At the mBEEF level, TaNb8 in I4/mmm shows a density of states within about 0.4 eV of the Fermi level of 1.387 states/eV per atom.
At the r2SCAN level, Pd4Ag3AuZn2 in Amm2 shows a density of states within about 0.4 eV of the Fermi level of 0.247 states/eV per atom, a shear modulus (Hill average) of 44.93 GPa, a Young's modulus (Hill average) of 121.7 GPa, an energy of mixing from Pd2Au2Zn and Pd2Ag2Zn in the I4/mmm structure of -13.65 meV/atom, a Poisson's ratio (Hill average) of 0.355 and a longitudinal speed of sound in a polycrystal of 4.154 km/s.
According to AM05, TaPd in P4/nmm has a density of states within about 0.4 eV of the Fermi level of 0.622 states/eV per atom.
According to HSEsol, CaPtIn5 in P4/mmm has a density of states within about 0.4 eV of the Fermi level of 0.285 states/eV per atom.
At the r2SCAN+SOC level, Al_In in Zr2InN in P63/mmc (1 out of 8) shows a density of states within about 0.4 eV of the Fermi level of 0.383 states/eV per atom.
At the LDA level, Se substituting for S in AuAg2S2 in I4/mmm (1 in 10) shows a density of states within about 0.4 eV of the Fermi level of 0.219 states/eV per atom.
According to HSE06, HfZrCGe in P-6m2 has a density of states within about 0.4 eV of the Fermi level of 0.308 states/eV per atom.
According to r2SCAN+SOC, neutral V_Sc (13-fold site) in Sc3Ru2Au in P4/mmm (calculated in a cell of 24 atoms) has a density of states within about 0.4 eV of the Fermi level of 0.483 states/eV per atom.
According to r2SCAN, Ni8Pd2AlGa5 in I4/mmm has a density of states within about 0.4 eV of the Fermi level of 0.413 states/eV per atom and an energy of mixing from Ni4PdAl3 and Ni4PdGa3 in the P4/mmm structure of -3.025 meV/atom.
According to HISS, P substituting for S in Sc4NS in C2/m (1 in 6) has a density of states within about 0.4 eV of the Fermi level of 0.426 states/eV per atom.
At the r2SCAN level, Mg substituting for In (site 5 of 5) in In5Al2N3As4 in R3m (1 in 15) shows a density of states within about 0.4 eV of the Fermi level of 0.089 states/eV per atom.
According to PBEsol, tetragonal rutile VO2 has a density of states within about 0.4 eV of the Fermi level of 0.541 states/eV per atom, a spin polarisation near the Fermi level of 69.62 % and a largest spin moment on one atom of 0.861 μB.